Computed values

1. Pb2NiMoO6 in Fm-3m: GGA-PBEsol mass density 9.100 g/cm3, ⟨d_NN⟩ 2.099 Å, cell length a 7.859 Å, mean bond length between the Pb site and its 12 nearest neighbours 2.779 Å